DFT results

- InSH (space group Pm), -2% uniaxial strain along [001]: SCAN+rVV10 electron band mass 0.33 m0
- tetragonal FeIn5 (space group I4/mcm): GGA-PBEsol elastic stiffness constant C13 44.03 GPa, elastic stiffness constant C33 109.1 GPa, elastic stiffness constant C44 20.31 GPa, highest spin magnetic moment among all atomic sites 1.845 μ_B, Voigt-Reuss-Hill Poisson ratio ν_VRH 0.327, longitudinal sound speed in the polycrystalline material 3.372 km/s
- monoclinic Ag4InGa5 (space group Cm): GGA-PBEsol average Ag-site bond length (11 nearest neighbors) 2.856 Å
- hexagonal ZrO (space group P-62m): r²SCAN a 5.286 Å, lattice constant c 3.194 Å, ρ_calc 6.910 g/cc, mean nearest-neighbor separation 2.185 Å, minimum distance from O to its nearest neighbors 2.145 Å, first-shell O bond distance (max.) 2.264 Å
- Ti2CoPtSi2 (space group R3m): SevenNet-0 (machine-learned potential) (remark: doubtful: it relaxed to a cell whose proportions differ from the given one's by over 8%) formation energy from the elements -0.7 eV/atom
- tetragonal MnPd4CuGa2 (space group P4/mmm), at 6 GPa: PBEsol+DMFT maximum dynamically screened moment of a d shell in the paramagnetic state 3.846 μ_B, instantaneous d-shell moment (maximum over sites) 3.950 μ_B
- C8H4N2S2 (space group P21/c), at 1.5 GPa: rVV10 hole conductivity effective mass (directional harmonic mean) 2.197 m0
- monoclinic GeFBr (space group P21/m): r2SCAN+rVV10 cell volume per atom 24 Å³/atom
- monoclinic RbGaP (space group C2/m): GGA-PBEsol (remark: doubtful) static dielectric constant κ 15
- CdMg5S6 (space group P3m1): HSE ρ_calc 2.553 g/cc, mean nearest-neighbor separation 2.455 Å, a 4.028 Å, lattice constant c 19.73 Å, average S-site bond length (4 nearest neighbors) 2.467 Å
- SnGeO4 (space group I-4): GGA-PBEsol VRH shear modulus G 9.14 GPa, Hill Young's modulus EH 23.61 GPa, elastic stiffness constant C11 42.61 GPa, elastic stiffness constant C12 -0.06 GPa, elastic stiffness constant C13 15.47 GPa
- tetragonal Nb2Co2SiGe (space group P-4m2), -2.4% uniaxial strain along [001]: r²SCAN cell volume per atom 15 Å³/atom
- PdNi6Ag2In3 (space group P3m1), on the lattice of PdNi6Cu2In3: MS1 electronic density of states near the Fermi level (within about 0.4 eV) 0.699 states/eV per atom
- tetragonal TiGeSe (space group P4/nmm): GGA-PBEsol formation energy from the elements -0.9 eV/atom
- monoclinic CoPtTi2Si4 (space group Pm): vdW-DF-cx cell volume per atom 14 Å³/atom
- tetragonal Ni2FeCo (space group I-4m2): GGA-PBEsol orbital part of the moment on the most strongly magnetic element 0.049 μ_B, VRH shear modulus G 111.6 GPa, Hill Young's modulus EH 287.4 GPa, Voigt-Reuss-Hill Poisson ratio ν_VRH 0.288, longitudinal sound speed in the polycrystalline material 6.417 km/s, transverse acoustic velocity vT in polycrystalline form 3.500 km/s
- cubic Ir7Hg (space group Fm-3m), -1.5% biaxial strain in the (111) plane: r²SCAN theoretical E_gap 0.0 eV
- orthorhombic Al2PAs (space group Pmn21): GGA-PBEsol first-shell As bond distance (max.) 2.468 Å
- HgZn4S2Te3 (space group Cm), -0.75% biaxial strain in the (001) plane: LDA theoretical E_gap 0.4 eV
- tetragonal Ti4Ag3Au5 (space group I4mm), I4mm order with 40% unlike pairs: vdW-DF3-opt2 (remark: doubtful: it includes the strain energy of another functional's geometry) energy relative to the Imm2 ordering 7.592 meV per atom
- tetragonal BaAl4 (space group I4/mmm), -0.75% biaxial strain in the (001) plane: r²SCAN a 4.525 Å, lattice constant c 11.38 Å, ρ_calc 3.495 g/cc, mean nearest-neighbor separation 2.862 Å, minimum distance from Ba to its nearest neighbors 3.475 Å, first-shell Ba bond distance (max.) 3.635 Å; vs experiment: unstrained BaAl4 (BaAl4 type, I4/mmm): a = 4.566 Å; unstrained BaAl4 (I4/mmm): density 3.54 g/cm³ (X-ray density)
- Zr2Nb3CrN6 (space group P3m1), spins alternating (0001) planes: HSE magnetic moment 0.0 μB/atom
- cubic V3PdN (space group Pm-3m): BEEF-vdW formation energy from the elements -0.6 eV/atom
- tetragonal Mg2CuAlSe4 (space group I-4), at 6 GPa: r²SCAN electron band mass 0.21 m0